In the lab, V2O3 (R-3c) shows a work function of 4.9 eV (average for clean surface). DFT-r2SCAN predicts that the rhombohedral vanadium(III) oxide (11-20) surface (4.8 Å thick film) has a work function φ of 4.03 eV.